Calculations on O-deficient site (V_O) with added F close to the a-ZrO2/a-Al2O3 interface (0.9 Å into the a-Al2O3 from interface 1) with r2SCAN (remark: one site in one model; the glass itself may hold the carrier; the same calculation in HSE06 missed its lab check) yield a transition level above valence band of amorphous ZrO2 (+1/0) of 3.90 eV.